Simulation summary

compound  case  method  remark  initial-state O 1s binding-energy shift (relative to its element's mean in the defect-free film) [eV]  initial-state O 1s binding-energy shift (relative to the same atom without the defect) [eV]
non-crystalline InGaZnO<sub>4</sub> formed by cooling at 3 kelvin per picosecond  O atom (bonded to 2 In and 2 Zn; 2.92 Å from the defect) at interstitial H (charge -1; as a hydroxyl; nearest metals Zn at 2.3 Å, Ga at 2.3 Å, In at 2.5 Å, Ga at 2.8 Å and In at 2.8 Å)  DFT (r2SCAN)  not checked against measurements; a learned potential made the glass; it may ionize in a larger cell; metals trap two of the electrons, and in HSE06 such forms are almost never as stable as charge +1; without the cell's charged background, about 0.2 eV higher per unit of positive charge; with the core hole its sign may differ  -0.10  0.10